First-principles data

r²SCAN+rVV10 predicts that a surface Rh atom (bonded to 9 Rh, and to C and Al of the adsorbate; 0.2 Å above the adsorbate-free surface's top heavy atom) beside intact adsorbed AlMe2(OiPr) on uncovered (111) face of rhodium (adsorbate coverage of 1.01 per nm²) (remark: partly dissociated, with a bond stretched by over 18%; at best metastable, as a reacted form is lower) has a minimum Rh–Rh bond length of 2.66 angstrom, an upper end of the Rh–Rh bond-length range of 2.82 angstrom, a bond length between surface Rh and adsorbate C of 2.14 angstrom and a bond length between surface Rh and adsorbate Al of 2.50 angstrom.